Calculated properties

Sr2CdO3 (space group I4/mmm); hybrid DFT (HSE06); computed direct band gap 3.289 eV
InAl2P2As (space group P3m1); B1WC; computed energy band gap 1.5 eV
MoRh2 (space group P63/mmc); r²SCAN+rVV10; E_f -0.1 eV/atom
Ba6MgZnO8 (space group R32); DFT (r2SCAN) (remark: doubtful); hole eff. mass (directional harmonic avg.) 1.145 mₑ
Fe6SnSi (space group P4/mmm); DFT (r2SCAN) (remark: doubtful: it relaxed to a cell whose proportions differ from the given one's by over 8%); near-Fermi-level density of states (DOS, window half-width ≈ 0.2 eV) 0.609 states/eV per atom; degree of spin polarisation around E_F -43.09 %; G_Hill 31.46 GPa; Hill-averaged Young's modulus 88.33 GPa; elastic modulus C11 192.5 GPa; elastic modulus C12 159.7 GPa
MgCdZnTeO6 (space group R3); r²SCAN+D3(BJ)-ATM; computed energy band gap 2.5 eV
RhCo3Al4 (space group P4/mmm); DFT (r2SCAN); V/N 12 Å³ per atom
Zr2AlN (space group R-3m), cell parameters taken from Zr2InN; SevenNet-0 (machine-learned potential) (remark: without LO-TO splitting); highest-frequency Γ mode without LO–TO splitting 377 1/cm
Ti2TaAl5 (space group Pmm2); MACE-MPA-0 (machine-learned potential); softest optical mode frequency at q = 0 (negative if unstable) 124.0 1/cm
purple plague (AuAl2), -1.5% (111) biaxial strain, out-of-plane dimension fixed; EAM (force field); softest optical mode frequency at q = 0 (negative if unstable) 178.2 1/cm
Ga3AlP4 (space group P-4m2), +0.75% (001) biaxial strain; BEEF-vdW; strain-induced change in total energy 0.885 meV per atom; average in-plane stress (tensile positive) 0.958 GPa
Ta2C (space group P-31m); hybrid DFT (HSE06) (remark: without LO-TO splitting); highest-frequency Γ mode without LO–TO splitting 702 1/cm
PdAuCu2 (space group R3m); DFT (r2SCAN); V/N 14 Å³ per atom
SnGeSi6 (space group Pm); optPBE-vdW; V/N 23 Å³ per atom
InB2N2P (space group P3m1); rVV10; near-Fermi-level density of states (DOS, window half-width ≈ 0.4 eV) 0.224 states/eV per atom
Heusler Fe2GaV, -0.75% (001) biaxial strain; DFT (r2SCAN); softest optical mode frequency at q = 0 (negative if unstable) 230.6 1/cm